DFT results

CdSiP2 (I-42d), share: 35
functional: HSE06 with 35% exact exchange
energy gap E_g from HSE06 with a mixing parameter of 35%: 2.28 eV
experimental value: band gap 2.2 eV